{"formula": "Y2Pd3RhGe4", "sg": "C222", "case": "gold on the palladium site (4-fold site), 1 of 9 replaced", "xc": "rev-vdW-DF2", "average DOS within approximately ±0.4 eV of the Fermi level [states/eV per atom]": 0.511}
{"formula": "Ni7Au2", "sg": "P-31m", "case": "copper on the nickel site (next to 6 Au and 6 Ni), 1 of 21 replaced", "xc": "GGA-PBEsol", "average DOS within approximately ±0.4 eV of the Fermi level [states/eV per atom]": 1.415, "spin polarization near the Fermi level [%]": -61.74, "total magnetization of the cell [μB]": 11.4, "largest local spin magnetic moment μ_spin [μB]": 0.637}
{"formula": "La2Ru2GeSi", "sg": "P4mm", "case": "neutral ruthenium-site vacancy, supercell size: 24 atoms", "xc": "r²SCAN", "average DOS within approximately ±0.4 eV of the Fermi level [states/eV per atom]": 0.696}
{"formula": "Hf3Co8Cu", "sg": "R3m", "case": "neutral cobalt-site vacancy (site 2 of 4), supercell size: 36 atoms", "xc": "r²SCAN", "average DOS within approximately ±0.4 eV of the Fermi level [states/eV per atom]": 0.834, "spin polarization near the Fermi level [%]": -46.36, "total magnetization of the cell [μB]": 27.55, "largest local spin magnetic moment μ_spin [μB]": 1.627}
{"formula": "V4AgTe8", "sg": "I-4m2", "case": "sulfur on the tellurium site (4-fold site), 1 of 16 replaced", "xc": "GGA-PBEsol", "average DOS within approximately ±0.4 eV of the Fermi level [states/eV per atom]": 0.585, "spin polarization near the Fermi level [%]": 29.11, "total magnetization of the cell [μB]": 12.6, "largest local spin magnetic moment μ_spin [μB]": 1.598}
{"formula": "Sr3Cu2O7", "sg": "I4/mmm", "case": "Ca substituting for Sr (9-fold site), 1 in 12", "xc": "HSE", "average DOS within approximately ±0.4 eV of the Fermi level [states/eV per atom]": 0.144}
{"formula": "Co3NiAg2Al6", "sg": "I4mm", "xc": "GGA-PBEsol", "average DOS within approximately ±0.4 eV of the Fermi level [states/eV per atom]": 0.463, "spin polarization near the Fermi level [%]": 6.17, "VRH shear modulus G [GPa]": 63.69, "modulus of elasticity (Hill average) [GPa]": 167.1, "highest phonon frequency at q = 0 for the cell used in the calculation [cm-1]": 369.3, "largest local spin magnetic moment μ_spin [μB]": 0.387}
{"formula": "Nb7WCo16", "sg": "P-43m", "xc": "HISS", "average DOS within approximately ±0.4 eV of the Fermi level [states/eV per atom]": 0.677}
{"formula": "Ca4Y3ScTe8", "sg": "R-3m", "xc": "GGA-PBEsol", "average DOS within approximately ±0.4 eV of the Fermi level [states/eV per atom]": 0.466}
{"formula": "UTcC2", "sg": "Pnma", "case": "nitrogen on the carbon site (next to 2 Tc and 4 U), x_N = 6.25%", "xc": "HSE", "average DOS within approximately ±0.4 eV of the Fermi level [states/eV per atom]": 0.662}
{"formula": "ordered RhAs0.5Sb0.5", "sg": "P21/c", "xc": "HSE", "average DOS within approximately ±0.4 eV of the Fermi level [states/eV per atom]": 0.319}
{"formula": "TiNi4P2", "sg": "P42/mnm", "xc": "r2SCAN+rVV10", "average DOS within approximately ±0.4 eV of the Fermi level [states/eV per atom]": 0.726}